RPBE on rescaled r²SCAN geometries run on Ti (P63/mmc), cleavage on the (0001) plane, cut between atomic planes 2.32 Å apart (remark: not checked against measurements; in r2SCAN the structure is unstable, or nearly so, even before it's strained) finished: relaxed work of separation W_sep in the 1×1 surface cell (both surfaces combined) = 3.61 J m-2, rigid decohesion energy (sum over both surfaces, no relaxation) = 3.75 J m-2, σ_max of the rigid traction–separation curve (estimated at the r²SCAN peak position) = 20.2 GPa
DFT-HSE06 run on O_i point defect near the interface of a-Al2O3 on a-InGa3Zn2O8, 0.9 Å into the amorphous InGa3Zn2O8 from interface 2, bonded to 1 Al + 1 Ga + 1 O at charge +2, bonded to 1 Ga + 1 In + 1 Zn at charge -2, Fermi level at the VBM of amorphous InGa3Zn2O8, against O2 molecules (remark: one site in one model; not checked against measurements) finished: formation energy of the defect with charge q = +2 = -0.53 eV, formation energy of the defect with charge q = +1 = 0.42 eV, formation energy of the defect with charge q = 0 = 1.08 eV
PBE0-D3(BJ)/SMD//B3LYP-D4 with no outer waters run on TeCl4(H2O)2(aq) + Cl⁻ = TeCl5⁻ + 2 H2O (remark: the same calculation in ωB97M-V/SMD missed its lab check; the method's mean absolute error on like measurements is 8.8 log units) finished: log₁₀ K_bind (25 °C) = 12.4
ωB97X-D3(BJ) run on gaseous ReH2, name: rhenium dihydride (remark: a ground state's spin is unsure) finished: harmonic vibrational wavenumber (mode 1 of 3, in increasing order) = 513 1/cm, harmonic vibrational wavenumber (mode 2 of 3, in increasing order) = 1690 1/cm, harmonic vibrational wavenumber (mode 3 of 3, in increasing order) = 1887 1/cm
DFT-HSE06 run on O interstitial in an electrode/dielectric/electrode stack of (001)-oriented monoclinic HfO2 between TaN(001), d = 2.0 Å from the electrode's outermost plane, interface 2, 7.5×10¹³ cm^-2 (remark: one site in one model; unstable Bader basins) finished: Bader charge transfer from defect to electrode, in electrons gained by the electrode = -0.61, Bader charge on O = -1.36 e
HSE06 ΔSCF on r²SCAN+rVV10 geometries run on gaseous dichlorodioxochromium (CrO2Cl2), O atom (bonded to Cr; one of 2 alike), isolated-molecule calculation finished: O 1s CEBE (vs. vacuum, calibrated to one measured line) = 538.87 eV, EB(O 1s) − EB(O 1s of O bonded to 2 H in gas-phase H2O) = -1.03 eV
DFT-r2SCAN run on amorphous In-Ga-Zn oxide (In:Ga:Zn = 1:1:2), Ga atom (bonded to 4 O; 3.74 Å from the defect) at an O vacancy (charge 0; the missing O was bonded to 2 In and 2 Zn; nearest metals Zn at 1.7 Å, In at 2.2 Å, In at 2.6 Å, Zn at 3.0 Å and Ga at 3.1 Å) (remark: such values missed their lab check; a learned potential made the glass) finished: C_Q(⁷¹Ga) = 21.6 MHz, asymmetry parameter η of the electric field gradient tensor = 0.69
RPBE//rev-vdW-DF2 run on CH3C(O)CHCCH2(ads) on IrSi(011) (b < a < c setting) with outermost Si layer (remark: the same calculation in rev-vdW-DF2 missed its lab check) finished: surface binding energy of the adsorbate, Eb (negative if bound) = -1.54 eV, reaction energy to form it from the gases CH4, H2O and H2 = 6.22 eV